harmonic transition-state theory on rev-vdW-DF2 run on reaction MoCp2Cl2* + H* → MoCp2Cl* + HCl* on Mo(110) precovered with 11.4 H per nm², 1.75 nm² cell (remark: this method missed its lab check on clean surfaces' barriers; an adsorbed state may be short-lived; a lower path, on which other bonds change too, may exist; only an estimate, as no saddle converged; may be too fast, as any rise to the separated fragments isn't counted) finished: base-10 logarithm of the per-site forward rate constant in s⁻¹ at 200 °C and unit coverages = -20.1, base-10 logarithm of the per-site forward rate constant in s⁻¹ at 300 °C and unit coverages = -14.3, base-10 logarithm of the per-site forward rate constant in s⁻¹ at 400 °C and unit coverages = -10.2
harmonic transition-state theory on rev-vdW-DF2 run on the reaction CH3NC(CH3)NCH2* → CH3NC(CH3)N* + CH2* on Sc/Si-terminated ScSi(010) (axes c < a < b) (remark: this method missed its lab check on barriers) finished: decadic logarithm of the forward rate coefficient in s⁻¹ at 200 °C = 0.5, decadic logarithm of the forward rate coefficient in s⁻¹ at 300 °C = 2.9, decadic logarithm of the forward rate coefficient in s⁻¹ at 400 °C = 4.5, log10 kb (s⁻¹ per site, unit coverages) at 300 °C = 0.2, log10 of the reactive sticking probability at 300 °C = 0.0
PBEsol at r²SCAN's lattice run on wurtzite GaN, complex of a P dopant on a N site and a Be dopant on a Ga site, charge 0, Cs symmetry, local vibrational mode: the 2nd highest of 6, mostly of atoms other than the defect's Be, in a phonon gap (remark: its lab check passed, but had no case like this) finished: harm. freq. = 436 cm^-1
a collision-limit estimate on PBE0-D3(BJ) run on gas-phase reaction LaCp2(NH2) → LaCp2 + NH2 (remark: not checked against measurements) finished: upper bound on log10(k∞/s⁻¹) at 200 °C = -24.0, upper bound on log10(k∞/s⁻¹) at 300 °C = -16.7, upper bound on log10(k∞/s⁻¹) at 400 °C = -11.6
r²SCAN on PBEsol geometries run on cubic Cu (Fm-3m), randomly placed Cl atoms on Cu sites, 5.8 per 100 lattice sites finished: DOS at EF = 0.26 states/(eV atom)
r2SCAN run on hexagonal AlN (P63mc), N vacancy at the perfect basal screw dislocation, Burgers vector 1/3⟨11-20⟩, line along ⟨11-20⟩, core structure: shuffle set, in the middle of a six-membered ring, one defect per 12.4 Å of line finished: lowest-energy site to core center distance (q = +1) = 1.6 Å, excess Voronoi volume, in the undecorated dislocation core, of the lowest-energy site for defect charge +1 = 3.4 %
transition-state theory with Eckart tunneling on PBE0-D3(BJ)//ωB97X-D3(BJ) run on gas-phase abstraction step [Cu(dmap)2] + CH3 → [Cu(CH3N(CH3)CH2C(CH3)O)(dmap)] + CH4, dmap: 1-dimethylamino-2-propoxide (remark: not checked against measurements; spin-contaminated) finished: log10 k_HPL at 100 °C (k in cm³/molecule/s) = -14.2, log10 k_HPL at 200 °C (k in cm³/molecule/s) = -14.0, log10 k_HPL at 300 °C (k in cm³/molecule/s) = -13.8, log10 k_HPL at 400 °C (k in cm³/molecule/s) = -13.7
HSE06-D3(BJ)//r²SCAN+rVV10 run on a-Si2N2O slab carrying 1.7 NH2, 3.4 OH and 3.4 NH per nm² of surface, etch step (*O)2Si(OH)2 + H2O(g) → (*O)Si(OH)3 + *OH (H2O breaking the Si-O back bond, with a neighbouring group of the surface as the proton's relay; once the site has reacted with 1 H2O), at the Si that starts bonded to O at 1.60, O at 1.63, O at 1.63 and O at 1.63 Å, whose 1.63 Å bond breaks, 1.18 nm² cell (remark: not checked against measurements; its edge-sharing tetrahedra may be unusually reactive; one patch of a glass that a learned potential made; one site of one small amorphous model; the surface is metastable, as it has a lower form) finished: energy change on forming the product from the separated reactants = -0.46 eV